Crystal & System & Method & Remark & Result \\
\hline
non-crystalline SiO2 with 4.1 surface OH per nm² & reaction O-H* + O-Zr(C5H5)(NMe2)2* → (O)2Zr(C5H5)(NMe2)* + HNMe2 (later ligand exchange; following O-H* + ZrCp(NMe2)3 → O-Zr(C5H5)(NMe2)2* + HNMe2; the grafted Zr is bonded to one O of the surface), surface cell area 1.45 nm² & transition-state theory on RPBE//r2SCAN+rVV10 & r2SCAN+rVV10 missed its lab check on barriers; one patch of a glass that a learned potential made & log10 k (k in s⁻¹) at 100 °C 7.2; log10 k (k in s⁻¹) at 200 °C 8.4; log10 k (k in s⁻¹) at 300 °C 9.2; log10 k (k in s⁻¹) at 400 °C 9.7 \\
H-covered Si(100)-(2×1) at 1 ML (one H per dimer atom) & reaction Si-H* + BCl3 → Si-BCl2* + HCl (ligand exchange on a hydrogen-ended surface), surface cell area 1.18 nm² & transition-state theory on ωB97M-V//r2SCAN+rVV10 with a CCSD(T) cluster correction & not checked against measurements & log₁₀ of the first-order rate constant for reaction from the adsorbed state, in s⁻¹, at 300 °C -2.4; log₁₀ of the first-order rate constant for reaction from the adsorbed state, in s⁻¹, at 400 °C -0.2 \\